At the RPA@r2SCAN level, ZnWN₂ (P6₃/mmc) shows a formation energy from the elements of -0.37 eV atom⁻¹. According to N12, UIrAl (P6̄2m) has a formation energy from the elements of -0.69 eV atom⁻¹. According to SevenNet-l3i5 (machine-learned potential), MgCdZn₄Se₆ (P3m1) has a formation energy from the elements of -0.78 eV atom⁻¹. According to MACE-MPA-0 (machine-learned potential), CsZn₄P₃ (R3̄m) has a formation energy from the elements of -0.29 eV atom⁻¹. According to N12, TaW₂Sn (Ama2) has a formation energy from the elements of 0.07 eV atom⁻¹. According to rMS-RPBEl, Co₂Al₃ (P3̄m1) has a formation energy from the elements of -0.41 eV atom⁻¹. According to HSE06, CoCuP (F4̄3m) (remark: doubtful: it includes the strain energy of another functional's geometry) has a formation energy from the elements of 0.06 eV atom⁻¹. At the r2SCAN+D3(BJ)-ATM level, Ge₂H₆O₂S (Cmcm) shows a formation energy from the elements of -0.18 eV atom⁻¹.